Calculated properties

- LiNiMn₂F₇ (P1̄, No. 2), transition: Curie: r2SCAN+U fit to orders, Monte Carlo TC (energy-mapping method) 41 K
- Co₅H₃ (C2/m, No. 12): DFT-PBE E_form 0.04 eV/atom
- BaZnS₂ (P3m1, No. 156): DFT-HSE06 theoretical direct gap Eg^dir 2.47 eV
- Re₂BeSi₃ (P3₁12, No. 151): DFT-r2SCAN theoretical energy band gap 0.49 eV
- KIn₃S₄ (I422, No. 97): r2SCAN+rVV10 density ρ 4.29 g/cc, energy relative to competing phases 76 meV atom⁻¹, cohesive energy per atom 3.50 eV/atom
- Cu₁₃Ti₅Se₁₆ (Fmm2, No. 42): r2SCAN+rVV10 (remark: the magnetic order is undecided) net magnetization 0.03 μ_B/atom
- Na6MnO4 (P63mc): DFT-r2SCAN density ρ 2.89 g/cc, energy relative to competing phases 34 meV atom⁻¹, cohesive energy per atom 3.39 eV/atom
- Mg3V2B10 (Cmmm): DFT-PBE net magnetization 0.00 μ_B/atom
- RbBr₅ (P4/nbm, No. 125): DFT-r2SCAN atomic volume 34.4 A^3/atom
- Ti₅InC₄ (R3m, No. 160): DFT-r2SCAN atomic volume 12.2 A^3/atom
- Ba₃Zr₂S₇ (Cmcm, No. 63): r2SCAN+rVV10 net magnetization 0.00 μ_B/atom
- Lu2HgSe4 (P2/m): r2SCAN+rVV10 theoretical energy band gap 0.86 eV
- Hf₉Re₄Sn (P6₃/mmc, No. 194): DFT-r2SCAN atomic volume 20.3 A^3/atom
- Rb2AuSn (C2/c), no spin: DFT-r2SCAN density ρ 5.03 g/cc, cohesive energy per atom 2.31 eV/atom, density of states at the Fermi energy 0.206 per eV per atom
- Li₇Fe₄O₁₂ (P1, No. 1): r2SCAN+U largest local moment 3.27 μB, μ0M 0.00 T, energy change from FM to the most stable non-FM ordering -39 meV per magnetic atom
- MgZr2H6 (P-3m1): DFT-r2SCAN net magnetization 0.00 μ_B/atom
- Ba₃In₂P₄ (C2/c, No. 15): r2SCAN+rVV10 zero-frequency permittivity ε(0) used in polaron modelling 18.2, mean longitudinal optical phonon energy ħω_LO 27 meV
- Ra₂SrMoO₆ (P2₁, No. 4): DFT-HSE06 theoretical energy band gap 3.44 eV
- TaRu₂ (Immm, No. 71): DFT-r2SCAN shear elastic modulus 76 GPa, modulus of elasticity 208 GPa
- Cs₂PdF₄ (I4/mmm, No. 139): r2SCAN+rVV10 E_form -2.40 eV/atom
- K₂SiTe₃ (C2/m, No. 12): DFT-HSE06 theoretical energy band gap 1.49 eV
- Y₂NH₃ (P3̄m1, No. 164): r2SCANh atomic volume 10.4 A^3/atom
- Co₂Pa₂O₇ (Fd3̄m, No. 227): r2SCAN+U largest local moment 2.64 μB, μ0M 0.00 T, energy change from FM to the most stable non-FM ordering -5 meV per magnetic atom
- RbNiSbF₆ (P1̄, No. 2): the learned potential PET-OMATPES, at its own relaxed structure and not DFT's volume V after geometry optimisation with a machine-learned force field 18.17 A^3/atom, MLFF-predicted E_form after MLFF relaxation -2.533 eV/atom, ML-potential decomposition energy (negative if stable, all structures relaxed with the same potential) 72 meV atom⁻¹